{"formula": "Ba2NiCu", "sg": "R3m", "case": "(11-20) surface, 8.6 Å film", "xc": "HSE06", "remark": "doubtful: it includes the strain energy of another functional's geometry", "specific surface energy [J/m^2]": 0.5}
{"formula": "tetragonal Mo1 Ti5 Zn4", "sg": "P4/mmm", "case": "neutral Zn_{Ti} defect (site 2 of 3), 40-atom cell", "xc": "r2SCAN", "mean outward displacement of first-shell atoms from the defect site [Å]": -0.040, "largest displacement of a host atom [Å]": 0.116}
{"formula": "Ga3Al4N7", "sg": "C2/m", "case": "Ge substituting for Al (site 2 of 2), 1 in 16", "xc": "PBEsol", "remark": "doubtful: the cell isn't fully relaxed", "calculated maximum gap around the Fermi energy [eV]": 1.707, "calculated ε(lowest unoccupied) − ε(highest occupied) [eV]": 0.000}
{"formula": "hexagonal Ag6 Ca1 Sr2(10-10) surface", "sg": "P6/mmm", "case": "7.1 Å film", "xc": "r2SCAN", "remark": "doubtful", "vacuum work function [eV]": 3.4}
{"formula": "tetragonal Cu2 Mg1 Mn1 S4(100) surface", "sg": "I-42m", "case": "13.3 Å film", "xc": "PBEsol", "specific surface energy [J/m^2]": 0.8}
{"formula": "Sc3CoAu2", "sg": "P4/mmm", "xc": "PBEsol", "density of states N(E) averaged over approximately E_F ± 0.4 eV [states/eV per atom]": 0.759, "spin polarization P close to the Fermi level [%]": 2.34, "isotropic shear modulus μ (Hill approximation) [GPa]": 41.28, "E_Hill [GPa]": 110.9, "stiffness matrix element C11 [GPa]": 161.9, "stiffness matrix element C12 [GPa]": 85.94}
{"formula": "tetragonal Co3 Cu2 Ni1 Pt2 Ru8", "sg": "I4mm", "xc": "r2SCAN", "remark": "doubtful: the cell isn't fully relaxed", "density of states N(E) averaged over approximately E_F ± 0.4 eV [states/eV per atom]": 1.103, "spin polarization P close to the Fermi level [%]": 7.98, "highest spin moment of any atom [Bohr magnetons]": 1.870}
{"formula": "monoclinic Co4 Hf1 Zn8", "sg": "C2/m", "case": "neutral V_{Zn} defect (14-fold site), 26-atom cell", "xc": "HSE03", "density of states N(E) averaged over approximately E_F ± 0.4 eV [states/eV per atom]": 0.318, "spin polarization P close to the Fermi level [%]": 4.61, "M_tot per cell [Bohr magnetons]": 13.51, "highest spin moment of any atom [Bohr magnetons]": 1.814}
{"formula": "rhombohedral Cd1 Cl6 Sn1 Tl2", "sg": "R3", "case": "Cu_{Sn} defect, 1 in 4", "xc": "r2SCAN", "a [Å]": 7.369, "lattice parameter c [Å]": 18.17, "average distance from the dopant site to its 6 nearest neighbors [Å]": 2.917, "change in average atomic volume [%]": -4.963}
{"formula": "cubic Ba1 La2 O4", "sg": "Fd-3m", "case": "Y_{La} defect, 1 in 8", "xc": "HISS", "calculated maximum gap around the Fermi energy [eV]": 5.481, "calculated ε(lowest unoccupied) − ε(highest occupied) [eV]": 5.481}
{"formula": "rhombohedral Ag1 Au3 Sn3", "sg": "R-3", "xc": "HSEsol", "density of states N(E) averaged over approximately E_F ± 0.4 eV [states/eV per atom]": 0.294}
{"formula": "orthorhombic Ru6 Ta1 Ti5", "sg": "Immm", "case": "neutral Ru_{Ti} defect (site 1 of 3), 24-atom cell", "xc": "r2SCAN", "density of states N(E) averaged over approximately E_F ± 0.4 eV [states/eV per atom]": 0.515}
{"formula": "trigonal Pt1 Sn6 Sr2(0001) surface", "sg": "P-3m1", "case": "18.0 Å film", "xc": "r2SCAN", "average nearest-neighbor distance ⟨d_NN⟩ [Å]": 2.909, "separation of the film's two opposite outermost atomic planes [Å]": 16.23, "smallest interatomic separation [Å]": 2.648}
{"formula": "tetragonal Ca1 La5", "sg": "P4/mmm", "xc": "r2SCAN", "density of states N(E) averaged over approximately E_F ± 0.2 eV [states/eV per atom]": 1.482}
{"formula": "Rb2NbCl6", "sg": "Fm-3m", "case": "Ta substituting for Nb, 1 in 4", "xc": "OFR2", "density of states N(E) averaged over approximately E_F ± 0.4 eV [states/eV per atom]": 0.800}
{"formula": "Ba2AuN", "sg": "R-3m", "case": "(11-20) surface, 18.0 Å film", "xc": "r2SCAN", "electron affinity [eV]": 1.8}
{"formula": "trigonal Al3 Cu2", "sg": "P-3m1", "case": "Zn_{Al} defect (6-fold site), 1 in 18", "xc": "r2SCAN+SOC", "energy of substitution [eV]": -0.1}
{"formula": "TaNb2CrN2", "sg": "P4/nmm", "xc": "r2SCAN", "density of states N(E) averaged over approximately E_F ± 0.4 eV [states/eV per atom]": 0.485}
{"formula": "orthorhombic Co1 Pt1 Ru1 Ta1", "sg": "Pmmm", "case": "Ni_{Co} defect, 1 in 8", "xc": "PBEsol", "density of states N(E) averaged over approximately E_F ± 0.4 eV [states/eV per atom]": 0.762}
{"formula": "tetragonal Co5 Hf4 Y1(110) surface", "sg": "P4/mmm", "case": "8.9 Å film", "xc": "HSE12s", "density of states N(E) averaged over approximately E_F ± 0.2 eV [states/eV per atom]": 0.443, "spin polarization P close to the Fermi level [%]": 14.49, "highest spin moment of any atom [Bohr magnetons]": 1.849}
{"formula": "Ta3CrSe8", "sg": "P-6m2", "case": "Sb substituting for Ta (site 2 of 2), 1 in 9", "xc": "HSE06", "remark": "not the ground state; doubtful", "M_tot per cell [Bohr magnetons]": 12.9}
{"formula": "tetragonal Rh1 Ti5", "sg": "P4/mmm", "case": "Mn_{Ti} defect (next to 1 Rh and 12 Ti), 1 in 20", "xc": "MS-PBEl", "density of states N(E) averaged over approximately E_F ± 0.4 eV [states/eV per atom]": 1.166}
{"formula": "orthorhombic ordered Ta1.5Nb0.5V3Si3", "sg": "Amm2", "xc": "r2SCAN+SOC", "density of states N(E) averaged over approximately E_F ± 0.4 eV [states/eV per atom]": 0.610}
{"formula": "monoclinic Au1 Sc4 Se3", "sg": "P2/c", "case": "neutral V_{Au} defect, 32-atom cell, from the pure elements", "xc": "PET-OMat-S (machine-learned potential)", "energy of formation [eV]": 1.9}
{"formula": "Co2AlSi2", "sg": "P-3m1", "xc": "rMS-RPBEl", "density of states N(E) averaged over approximately E_F ± 0.4 eV [states/eV per atom]": 0.325}
{"formula": "zinc-blende AlAs", "sg": "F-43m", "case": "Bi substituting for As, 3.7% Bi", "xc": "HSE06", "a [Å]": 5.706, "average distance from the dopant site to its 4 nearest neighbors [Å]": 2.639, "change in average atomic volume [%]": 1.276}
{"formula": "Ca3LaNi8", "sg": "R3m", "xc": "PBEsol", "density of states N(E) averaged over approximately E_F ± 0.4 eV [states/eV per atom]": 0.769}
{"formula": "rhombohedral Ag2 Al1 Y4 Zn1", "sg": "R-3m", "xc": "PBEsol", "remark": "without LO-TO splitting", "ω_max(Γ) [cm^-1]": 235}
{"formula": "Sc3In2Te6", "sg": "C2/m", "case": "(110) surface, 11.9 Å film", "xc": "LDA", "valence band maximum below the vacuum level [eV]": 5.0}
{"formula": "CaLaTi2O6", "sg": "R32", "case": "neutral Ca-on-La antisite, 40-atom cell, from the pure elements", "xc": "r2SCAN", "remark": "doubtful: it includes the strain energy of another functional's geometry", "energy of formation [eV]": 0.4}
{"formula": "rhombohedral ordered In0.25Al0.75P0.5Sb0.5(11-20) surface", "sg": "R3m", "case": "4.2 Å film", "xc": "r2SCAN+SOC", "remark": "doubtful: it includes the strain energy of another functional's geometry", "specific surface energy [J/m^2]": 0.5}
{"formula": "TiIrGe", "sg": "P-6m2", "xc": "r2SCAN+SOC", "density of states N(E) averaged over approximately E_F ± 0.2 eV [states/eV per atom]": 0.644, "mean Fermi speed [10⁵ m/s]": 4.262}